We ran MACE-MPA-0 (machine-learned potential) on HfZrSn2Te8 (space group No. 119) and found that its enthalpy of formation is -0.34 eV/atom.